Computed values

In2Al2N3P in Cm, +1.5% uniaxial strain along [001], other dimensions held
functional: DFT (PBEsol)
remark: without LO-TO splitting
maximum zone-center phonon frequency (no LO-TO splitting): 661 cm⁻¹

AgAlCl3Br in P1, on the lattice of AgGaCl3Br
functional: DFT (r2SCAN)
remark: without LO-TO splitting
maximum zone-center phonon frequency (no LO-TO splitting): 482 cm⁻¹

monoclinic Sn5SSeTe3 in Cm, keeping the Ge5SSeTe3 lattice
functional: PET-MAD-S 1.6 (machine-learned potential)
remark: without LO-TO splitting
maximum zone-center phonon frequency (no LO-TO splitting): 215 cm⁻¹

ZrRhSb in F-43m
functional: DFT (r2SCAN)
remark: without LO-TO splitting
maximum zone-center phonon frequency (no LO-TO splitting): 207 cm⁻¹